Computed values

Compound	Space group	System	Theory	Result
InS₅ScTe	P1	-	r²SCAN	mean atomic volume 28.5 Å³/atom
Ti5Pd	Cmmm	+2% uniaxial strain along [100]	r²SCAN	unit-cell edge length a 4.498 Å; lattice parameter b 13.84 Å; lattice constant c 3.188 Å; mass density 5.786 g/cm³; average nearest-neighbor distance 2.734 Å; min. Pd–1NN distance 2.704 Å
AgCl₇CsRb	I-4m2	-	TM	mean atomic volume 29.1 Å³/atom
NaIBr2	P63/mmc	-	LDA	electron effective mass 0.35 m_e